{"formula": "Rh2NiMgN", "sg": "P4/mmm", "xc": "DFT-r2SCAN", "average Mg Bader charge [e]": 1.61, "average Ni Bader charge [e]": 0.24, "average Rh Bader charge [e]": -0.37, "average N Bader charge [e]": -1.10}
{"formula": "Cd2GeI6", "sg": "R-3m", "xc": "r2SCAN+rVV10", "average Cd Bader charge [e]": 0.90, "average Ge Bader charge [e]": 0.75, "average I Bader charge [e]": -0.42}